formula	symmetry	case	experiment	method	remark	result
AlGa4InO12Sc2	C2, monoclinic	-	-	r²SCAN	-	energy of mixing from ScGa2AlO6 and ScGa2InO6 in the C2/c structure 17.31 meV/atom
Cd4SSe7Zn4	Pm, monoclinic	Tl_Cd center (site 4 of 4), 1 out of 8	-	HSE	doubtful: it includes the strain energy of another functional's geometry	substitution energy 1.73 eV
Ag5AuY6	P2/m, monoclinic	-	-	PET-OMat-S (machine-learned potential)	without LO-TO splitting	top optical phonon 148 cm-1
potassium manganese fluoride	I4/mcm, tetragonal	Au_Mn center, 1 out of 8	-	AM05	-	net spin moment of the cell 4 μB; largest spin moment on one atom 4.528 μB
Ag2MgPt5	I4/mmm, tetragonal	-	-	GGA-PBEsol	-	elastic constant C33 252.0 GPa; elastic constant C44 86.58 GPa; Poisson's ratio (Hill average) 0.350; longitudinal speed of sound in a polycrystal 4.191 km/s; transverse speed of sound in a polycrystal 2.016 km/s; elastic Debye temperature 271.5 K
Ge4Ni3PtRu3	P3m1, trigonal	neutral O_i center, 33-atom cell, μi = μi(pure element)	-	r²SCAN	doubtful: a reported test of magnetic order or of stability may not show what is said of it	defect formation energy -1.60 eV
AlGa3Mg2O8	C2/m, monoclinic	neutral V_Mg center, 28-atom supercell	-	r2SCAN+SOC	-	net spin moment of the cell 2 μB; largest spin moment on one atom 0.374 μB; largest orbital moment on one atom, in size 0.003 μB
AuLa5	P4/mmm, tetragonal	Zr_La center (next to 12 La), 1 out of 20	-	r²SCAN	-	lattice constant a 3.818 Å; lattice constant c 13.46 Å; mean distance from the doped site to its 12 nearest neighbours 3.570 Å; change in volume per atom -1.881 %
AgF5Mg2	Cmcm, orthorhombic	Cl_F center (site 3 of 3), 1 out of 30	-	r2SCAN+rVV10	doubtful: it includes the strain energy of another functional's geometry	substitution energy 2.48 eV
Y3Fe4Ga4	I-43m	-	-	PET-OMat-S (machine-learned potential)	-	longitudinal speed of sound in a polycrystal 4.461 km/s; transverse speed of sound in a polycrystal 2.375 km/s; elastic Debye temperature 300.7 K
SrMg2Y	P4/mmm	(110) surface, 11.1 Å film	-	LDA	-	density of states within about 0.2 eV of the Fermi level 1.099 states/eV per atom
Al3Hf2Sc	Imma, orthorhombic	-	-	rev-vdW-DF2	-	density of states within about 0.4 eV of the Fermi level 0.750 states/eV per atom
CMgScY2	P4/mmm, tetragonal	neutral V_C center, 30-atom supercell	-	HSE	-	density of states within about 0.4 eV of the Fermi level 0.583 states/eV per atom
As4Ca2Cu3Ni	P-4m2, tetragonal	-	-	r²SCAN	-	density of states within about 0.4 eV of the Fermi level 0.388 states/eV per atom
Ga6SSe3Te2	Cm, monoclinic	sheet, 2-layer	-	PET-OMAD-S+D3(BJ) (machine-learned potential)	-	cleavage energy 0.51 J/m2
Ga4Ir2RuSr	R-3m, rhombohedral	Co_Ru center, 1 out of 4	-	r²SCAN	-	lattice constant a 4.208 Å; lattice constant c 27.49 Å; mean distance from the doped site to its 8 nearest neighbours 2.536 Å; change in volume per atom -0.629 %
Ba3LiO9Ru2	P-3m1, trigonal	neutral V_Ba center (site 1 of 2), 30-atom supercell	-	r²SCAN	-	mean outward shift of the defect site's first shell of neighbours 0.007 Å; largest shift of a host atom 0.483 Å
Zr4CN2O	Cmmm	-	-	r²SCAN	-	bulk modulus 232 GPa
TaSn3SSe7	P3m1	Te substituting for S, 1 in 4	-	TASK	-	density of states within about 0.4 eV of the Fermi level 0.182 states/eV per atom
Ge2HfTaV2	P4mm, tetragonal	-	-	r²SCAN	-	density of states within about 0.4 eV of the Fermi level 0.428 states/eV per atom
S5Sc6Se	C2/m, monoclinic	P_S center (site 2 of 3), 1 out of 20	-	GGA-PBEsol	-	substitution energy 0.63 eV
CuInS2	Pnma	(100) surface, 6.4 Å film	CuInS2 (chalcopyrite, I-42d): electron affinity 4.04 eV	PBEsol+D3	-	electron affinity 4.43 eV
GeO8TiZr2	C222, orthorhombic	neutral Zr_Ti center, 48-atom cell, μi = μi(pure element)	-	r2SCAN+D3(BJ)	-	defect formation energy -1.03 eV
α-MgCl2	R-3m	sheet, 2 layers	-	LDA	-	hole mass (harmonic mean over directions) 6.521 m_e
Br2N3S2V	P-1, triclinic	neutral S_N center (site 2 of 3), 32-atom supercell	-	HSE06+D3(BJ)	doubtful: the cells may be in different spin or electronic states, so their differences needn't come from the stated change	calculated widest gap near the Fermi level 1.449 eV; calculated gap between filled and empty levels 1.449 eV
Fe3Al2B2	Cmmm	(110) surface, 11.4 Å film	-	GGA-PBEsol	-	density of states within about 0.2 eV of the Fermi level 0.702 states/eV per atom; spin polarisation near the Fermi level -4.08 %; largest spin moment on one atom 1.541 μB
AsC2PTi4	P-6m2, hexagonal	-	-	r²SCAN	-	lattice constant a 3.203 Å; lattice constant c 11.65 Å
Co4MnPd	P2/m, monoclinic	-	-	r²SCAN	-	bulk modulus 176 GPa
AlCoMn2	F-43m, cubic	Hg_Al center, 1 out of 8	-	GGA-PBEsol	doubtful	substitution energy 3.04 eV
cesium bromodiiodide	Pnma, orthorhombic	neutral V_Br center, 32-atom supercell	-	r2SCAN+D3(BJ)	-	net spin moment of the cell 1 μB; largest spin moment on one atom 0.458 μB
Al6As5N	P31m, trigonal	-	-	GGA-PBEsol	doubtful	static permittivity 12.7
(100)-oriented Br4CsSTa surface	C2, monoclinic	t_film = 11.3 Å	-	SCAN+rVV10	-	electron affinity 4.53 eV